Calculated properties

rev-vdW-DF2 gives solid Zr(C7H7)2Cl2 (C7H7 has SMILES C=Cc1cc[cH-]c1) (2 formula units per primitive cell of the C2/c molecular crystal) a mass per unit volume of 1.729 g/cm^3, a unique-axis length of 6.593 Å and a lowest optic mode frequency at the Brillouin-zone centre of 19 cm-1.

ωB97M-V//ωB97X-D3(BJ) gives the gas-phase dissociation GaMe(NiPr2) → GaMe + NiPr2 (remark: not checked against measurements) a ΔE_diss(0 K) of 1.41 eV.

PBE0-D3(BJ) predicts that the gas-phase reaction HfCl2 → HfCl + Cl (remark: not checked against measurements; spin-orbit coupling is treated only roughly) has a bond dissociation enthalpy at 298 K of 519.0 kJ/mol and an entropy of reaction at 298 K and 1 bar of 117 J/(mol K).

DFT-HSE06 predicts that (2H)_O in low-density a-InGaZnO4 (density 5.53 g/cm³) (remark: a learned potential made the glass; not checked against measurements) has a standard deviation among sites of the lowest barrier to a single H jump between cations, q = 0 of 0.45 eV, a site-to-site standard deviation of the minimum single-hop activation energy for 2 M–H → H2 (q = 0) of 0.34 eV and a SD across sites of the lowest single-hop Ea (2 M–H → M–H + OH, charge state 0) of 0.67 eV.

r2SCAN-D4//ωB97X-D3(BJ) gives an intermediate of the gas-phase reaction Al(CH3CH(CH3)O)(CH3)2 + Si(OCH3)(OSiH3)3 → Al(CH3O)(CH3)2 + Si(OSiH3)3(OCH(CH3)2) (singlet, with both the old and the new bonds; second reactant: a molecular model of a methoxy group; surface modeled: silica) (remark: not checked against measurements) a relative enthalpy ΔH at 298 K (isolated reactants taken as zero) of -113.0 kJ/mol.

CCSD(T)//ωB97X-D3(BJ) predicts that gaseous GeF(NH2) (name: amidofluorogermanium) (remark: not checked against measurements) has a VIE of 10.49 eV, an adiabatic ionization energy (AIE) of 9.74 eV, an adiabatic electron affinity EA_ad of 0.10 eV and a vertical photodetachment energy of the anion of 0.85 eV.

CCSD(T) with measured sublimation enthalpies predicts that the reaction MoO2I2(g) + 2/9 (CH3)3CNH2(g) → Mo(s) + 8/9 CO2(g) + 1/9 N2(g) + 2/9 H2O(g) + 2 HI(g) has a reaction enthalpy at 298 K of 0.65 eV.

rev-vdW-DF2//r2SCAN+rVV10 gives the removal of one surface atom as SiF4(g) on initially bare α-quartz SiO2(0001), closed by siloxane bridges, after replacing 1.4 O per nm² by 2 F each (1.44 nm² cell) (remark: not checked against measurements; an upper bound) a lowest-energy removal cost among the sites examined, any ligands taken off the surface of 4.79 eV.

LAK on r2SCAN geometries gives a Zn atom (bonded to 4 O; 3.56 Å from the defect) at an O vacancy (charge +2; the missing O was bonded to 2 Ga and 2 Zn; nearest metals Zn at 2.4 Å, Ga at 2.4 Å, Zn at 2.5 Å, Ga at 3.0 Å and Zn at 3.1 Å) in amorphous In-Ga-Zn-O (In:Ga:Zn = 1:3:6) (remark: such values missed their lab check; a learned potential made the glass; the sign means little, as η is near 1) a ⁶⁷Zn quadrupolar coupling constant C_Q of 21.0 MHz.

r2SCAN+rVV10 predicts that SOCl2 on an a-HfO2 surface with an OH density of 6.7 nm⁻² (coverage 0.84 per nm², reacted: split into SO2Cl (with O from the surface, on Hf) and Cl (on Hf), 1 S-Cl bond opened) (remark: not checked against measurements; one small patch, and a learned potential made the glass; other products may be lower) has a reaction energy for chemisorption from the gas, with reaction at the surface (negative = exothermic) of -1.93 eV.

transition-state theory on HSE06-D3(BJ)//r2SCAN+rVV10 predicts that the reaction H* + H* → H2(g) (recombinative desorption) at the two atoms of one dimer (Ge-H and Ge-H) on Ge-terminated Si(001)-(2×1), clean apart from the reaction site, with Ge as the top atomic layer (2.36 nm² simulation cell) (remark: r2SCAN+rVV10 missed its lab check on barriers; a higher saddle may lie on the way; other bonds change too; the surface rearranged as it relaxed) has a log k (base 10, s⁻¹), 400 °C of -0.9, a log k (base 10, s⁻¹), 600 °C of 2.4, a log k (base 10, s⁻¹), 800 °C of 4.5 and a log k (base 10, s⁻¹), 1000 °C of 6.0.

DFT-r2SCAN predicts that the Al(As) defect in aluminum arsenide (net charge -2 e) (remark: such values missed their lab check, which had only other elements) has an initial-state Al 2p core-level binding energy shift relative to the pristine crystal for an atom 0.0 Å from the defect center of -3.93 eV and an average change in aluminum 2p binding energy from its perfect-crystal value for 4 atoms 2.4 Å from the defect center (initial-state approximation) of -1.65 eV.

ωB97X-D3(BJ) predicts that gaseous Hf(NHSi(NH2)3)I3 has a μ_tot of 6.85 D.

r2SCAN-D4//ωB97X-D3(BJ) gives the GeF3(NH3)⁺ + F + 2e⁻ channel in electron ionization of gaseous GeF4(NH3) (remark: not checked against measurements) a thermodynamic energy threshold E_thr at 0 K of 12.33 eV.

r2SCAN-D4/SMD//B3LYP-D4 predicts that aqueous-phase scission of the silicon–germanium bond in SiH2(OH)-Ge(SiH3)3 (a molecular model for SiGe) by the F⁻ ion (3 additional explicit water molecules, 1 M etchant, associative mechanism) (remark: this method missed its lab check; the change with temperature is unreliable; ωB97M-V's barriers for Ge and SiGe are far above those from measured etch rates) has a log10 of the per-bond transition state theory rate in s⁻¹ at 80 °C in 1 M etchant of 5.0.

r2SCAN+rVV10 predicts that Ti-site co-substituted SrTiO3 perovskite (1 Ga + 1 Nb, 8-f.u. cell) (zero-stress geometry in P1, lowest-energy atomic arrangement found, axes chosen so that apc ≤ bpc ≤ cpc) (remark: not checked against measurements; the cell is polar, so this may be a frozen ferroelectric's response; omits the quantum motion that keeps real SrTiO3 non-polar; includes local shifts around the defects) has a P_ion (formal charges) of 5.9 μC/cm².